| crystal | symmetry | case | functional | result |
|---|---|---|---|---|
| Ti2TaVS8 | Cmm2 | under biaxial strain of +1.5% in the (100) plane | DFT-PBE | magnetic moment 0.1 μB/atom |
| CdZn4S5 | P3m1 | under biaxial strain of -2% in the (0001) plane | DFT-PBE | CBM effective mass 0.22 m0 |
| Co3Fe | C2/m | under biaxial strain of +2.4% in the (001) plane | WC | D(E) averaged from about 0.2 eV below to about 0.2 eV above EF 1.005 states/eV per atom; ⟨vF⟩ 2.868 10⁵ m/s; spin polarisation of the electronic states near the Fermi level -60.68 %; highest spin moment of any atom 2.525 Bohr magnetons |
| L12 MnPt3 | Pm-3m | - | PET-OMat-S (machine-learned potential) | polycrystalline longitudinal elastic wave velocity vl 4.044 km/s; transverse elastic wave velocity in the polycrystal 2.052 km/s; θD^el 277.1 K |
| Zr3Si3N8 | P-6 | - | MACE-MPA-0 (machine-learned potential) | polycrystalline shear modulus in the Voigt-Reuss-Hill approximation 13.84 GPa; polycrystalline Young's modulus (Hill) 39.71 GPa; elastic modulus C11 107.1 GPa; elastic modulus C12 101.0 GPa; elastic modulus C13 72.09 GPa; elastic modulus C33 221.5 GPa |
| HgZnSe2 | R3m | under biaxial strain of +1% in the (0001) plane | DFT-PBEsol | frequency of the lowest Γ-point optical mode (negative values denote imaginary frequencies) 31.57 cm-1 |
| Li4Fe3CoO8 | R-3m | +1% uniaxial strain along [0001] | DFT-PBEsol | spin polarisation of the electronic states near the Fermi level 1.20 %; highest spin moment of any atom 3.588 Bohr magnetons |
| GeSi3 | P-4m2 | under biaxial strain of -4.5% in the (001) plane | GFN1-xTB (tight binding) | frequency of the lowest Γ-point optical mode (negative values denote imaginary frequencies) 92.14 cm-1 |